Simulation summary

Crystal; Symmetry; System; Functional; Work function [eV]; observed
tetragonal Fe2B; I4/mcm; (310) surface; r²SCAN; 4.40; Fe2B (I4/mcm): work function = 3.3 eV
tetragonal SrCoN (0 0 1); #131; -; r²SCAN; 1.90; -
orthorhombic HoVB4 (0 4 1); #55; -; r²SCAN; 3.98; -
orthorhombic TaMnP (0 1 3); #62; -; r²SCAN; 4.19; -